cubic yttrium(III) oxide (#206), point defect Fe_{Y}, charge +2, spin 3/2, on the Y site with 6 O at a mean 2.28 Å, about S6 symmetry, nucleus: Y with 6 O at 2.21 to 2.42 Å, 3.47 Å from the atom with the most spin, mean of 6 alike by DD-PBE0 on HSE06 geometries (remark: hardly checked against measurements for such a metal; the isotropic part lacks core polarization) -> ⁸⁹Y isotropic hyperfine coupling constant -2.31 MHz, axial component b of the ⁸⁹Y hyperfine tensor (where A∥ = a + 2b) -0.34 MHz